First-principles data

compound  space group  case  theory  density of states within about 0.2 eV of the Fermi level [states/eV per atom]
Te (tellurium)  Pm-3m  (001) surface, 9.5 Å thin film  DFT (PBEsol)  0.707